First-principles data

- 4H-SiC [P63mc], vanadium (V, which isn't a vacancy) on Si's site next to a vacancy of C, 4H polytype, charge -2, spin 1/2, on the hexagonal site of C and the quasi-cubic site of Si, about Cs symmetry, nucleus: C with 3 Si at 1.84 to 1.86 Å and 1 V at 2.26 Å, 2.26 Å from the atom with the most spin: HSE06 isotropic ¹³C hyperfine coupling a -18.6 MHz, axial ¹³C hyperfine coupling b (A∥ = a + 2b) 0.74 MHz, net spin on the atom (in its Voronoi cell) 0.002 electrons, net s spin on the atom (in its PAW sphere) -0.003 electrons, net p spin on the atom (in its PAW sphere) -0.009 electrons